At the PBEsol+DMFT level, rhombohedral Sc<sub>3</sub>VRu<sub>4</sub> [R-3m, no. 166] shows a largest lasting magnetic moment of any d shell in the paramagnetic regime of 0.116 Bohr magnetons, a maximum instantaneous local moment of a d shell of 1.824 Bohr magnetons and a quasiparticle mass renormalisation of 1.119.

At the PBEsol+DMFT level, Ni3Fe4 [I4/mmm] shows a largest lasting magnetic moment of any d shell in the paramagnetic regime of 2.083 Bohr magnetons and a maximum instantaneous local moment of a d shell of 2.500 Bohr magnetons.

According to PBEsol+DMFT, hexagonal WNb<sub>2</sub>S<sub>6</sub> [P-6m2, no. 187] (external pressure of 2 GPa) has a largest lasting magnetic moment of any d shell in the paramagnetic regime of 0.218 Bohr magnetons, a maximum instantaneous local moment of a d shell of 1.689 Bohr magnetons and a quasiparticle mass renormalisation of 1.130.

According to PBEsol+DMFT, CrMg3 [I4/mmm] has a largest lasting magnetic moment of any d shell in the paramagnetic regime of 4.109 Bohr magnetons and a maximum instantaneous local moment of a d shell of 4.195 Bohr magnetons.

According to PBEsol+DMFT, orthorhombic Mn<sub>3</sub>Co<sub>2</sub>PtNi<sub>2</sub> [Fmm2, no. 42] (+1.2% equibiaxial strain in (001)) has a largest lasting magnetic moment of any d shell in the paramagnetic regime of 3.218 Bohr magnetons and a maximum instantaneous local moment of a d shell of 3.456 Bohr magnetons.

At the PBEsol+DMFT level, NbGa2O4 [Imma] shows a largest lasting magnetic moment of any d shell in the paramagnetic regime of 1.181 Bohr magnetons, a maximum instantaneous local moment of a d shell of 1.818 Bohr magnetons and a quasiparticle mass renormalisation of 3.516.

According to PBEsol+DMFT, Sc2MnPt9 [P4/mmm] has a largest lasting magnetic moment of any d shell in the paramagnetic regime of 3.998 Bohr magnetons and a maximum instantaneous local moment of a d shell of 4.093 Bohr magnetons.

According to PBEsol+DMFT, orthorhombic CoPdNi<sub>3</sub> [Imm2, no. 44] (uniaxial ε_[001] = +2.4%, ε<sub>⊥</sub> = 0) has a largest lasting magnetic moment of any d shell in the paramagnetic regime of 1.577 Bohr magnetons, a maximum instantaneous local moment of a d shell of 1.870 Bohr magnetons and a quasiparticle mass renormalisation of 3.432.